We ran DFT-LDA on an atomically thin sheet of MnSnSe4 (manganese tin selenide) (#12) (thickness 1 layer) and found that its cleaving energy is 0.32 J m-2.
When Ta2Ni2GeSi (#26) is calculated with MACE-MPA-0 (machine-learned potential), the mean atomic volume is 13.8 Å^3/atom.
We ran r2SCAN+D3(BJ) on an atomically thin sheet of Ni2AsSe2 (#194) (2-layer-thick film) and found that its density of electronic states g(E) within roughly 0.2 eV on either side of the Fermi level is 0.470 states/eV per atom.
We ran DFT (PBEsol) on Pt substituting for Ir in LaHf2Ir2 (I4/mmm) (5.56% Pt) and found that its density of electronic states g(E) within roughly 0.4 eV on either side of the Fermi level is 0.777 states/eV per atom.
We ran SG4 on ZnSnBiSb (zinc tin bismuth antimonide) (#9) and found that its E_form is 0.08 eV per atom.
When TiSnS4 (titanium tin sulfide) (#14) is calculated with PET-OMAD-S (machine-learned potential), the bulk modulus is 86 GPa.
We ran WC on the (010) surface of Y2ScAlO6 (P21/c) (11.1 Å film) and found that its valence band maximum below the vacuum level is 5.97 eV.
When Ti3FeS6 (P-31c) is calculated with r2SCAN+rVV10, the density of electronic states g(E) within roughly 0.4 eV on either side of the Fermi level is 0.474 states/eV per atom, the spin polarization near the Fermi level is -39.41 % and the maximum site-projected spin moment is 3.436 μB.
When a neutral vacancy on the Cd sublattice (site 2 of 4) in MgCd2ZnO4 (magnesium cadmium zinc oxide) (#156) (cell size N_atoms = 48) is calculated with DFT-LDA (remark: doubtful: the moment doesn't fit the electron count, so bands are partly filled on this k-mesh), the cell spin magnetic moment is 1.396 μB and the maximum site-projected spin moment is 0.325 μB.
We ran DFT (PBEsol) on In4Ga3P6As (#44) and found that its calculated largest gap near E_F is 0.719 eV and its calculated energy gap between occupied and unoccupied states is 0.719 eV.
When the (0 1 0) surface of SrAu2SnSe4 (strontium gold tin selenide) (#23) (15.8 Å thin film) is calculated with DFT (r2SCAN), the average nearest-neighbor distance is 2.545 angstrom, the slab thickness d between the centres of the outermost atoms is 14.99 angstrom and the minimum distance between any two atoms is 2.437 angstrom.
When intermetallic MgHf2Ti3Ni6 (#71) is calculated with DFT (r2SCAN), the mean atomic volume is 14.3 Å^3/atom.
We ran DFT (PBEsol) on Ti3TaC2N2 (R-3m) and found that its elastic constant C33 is 534.7 GPa, its elastic constant C44 is 227.7 GPa, its ν (Hill average) is 0.218, its speed of sound (longitudinal, polycrystalline) is 8.537 km s⁻¹, its polycrystalline transverse sound velocity is 5.127 km s⁻¹ and its Debye temperature from elastic constants is 786.8 K.
When an atomically thin sheet of ZrSn2Se6 (zirconium tin selenide) (#148) (2-layer-thick film) is calculated with HSE06+D3, the calculated energy gap is 1.07 eV.
We ran DFT (PBEsol) on the (11-20) surface of CsRhSe2 (cesium rhodium selenide) (#164) (11.6 Å thin film) and found that its electron affinity is 2.70 eV.
We ran DFT (r2SCAN) on the (110) surface of Sc5Co4Cu (P4/mmm) (8.7 Å film) and found that its WF is 3.86 eV.
When Sr2IrGe (strontium iridium germanide) (#38) is calculated with BLYP, the density of electronic states g(E) within roughly 0.2 eV on either side of the Fermi level is 0.550 states/eV per atom and the average electron speed at the Fermi level is 4.105 10⁵ m/s.
When P substituting for S (site 5 of 8) in Sn3Pt2S8Se2 (P3m1) (1 in 24) is calculated with DFT (r2SCAN) (remark: doubtful: it includes the strain energy of another functional's geometry), the energy of substitution is 0.88 eV.
When a sheet of Mo2SSe2Te is calculated with HISS (remark: doubtful), the valence band maximum below the vacuum level is 5.97 eV.
We ran hybrid DFT (HSE06) on Cd2HgZn2S5 (Cm) and found that its calculated largest gap near E_F is 1.966 eV and its calculated energy gap between occupied and unoccupied states is 1.966 eV.
When Sb incorporated on the Ge sublattice in Fe6BGe2 (#189) (sublattice concentration 1/6) is calculated with DFT (PBEsol), the density of electronic states g(E) within roughly 0.4 eV on either side of the Fermi level is 0.706 states/eV per atom, the spin polarization near the Fermi level is -52.89 %, the cell spin magnetic moment is 37.4 μB and the maximum site-projected spin moment is 2.290 μB.
We ran hybrid DFT (HSE06) on Pb incorporated on the P sublattice (site 5 of 7) in Ag3P11 (silver phosphide) (#8) (sublattice concentration 1/22) and found that its calculated largest gap near E_F is 1.115 eV and its calculated energy gap between occupied and unoccupied states is 0.000 eV.
We ran optB86b-vdW on a thin film exposing the (110) face of intermetallic V2MoMn (thickness ≈ 8 Å, Hf substituted for the outermost Mn) and found that its density of electronic states g(E) within roughly 0.2 eV on either side of the Fermi level is 1.056 states/eV per atom.
When Ni7PdCu4Sn4 (Pmmm) is calculated with r2SCAN+rVV10, the density of electronic states g(E) within roughly 0.4 eV on either side of the Fermi level is 0.532 states/eV per atom and the alloy formation enthalpy from the Pmmm parent compounds Pd2CuSn and Ni2CuSn is 14.24 meV per atom.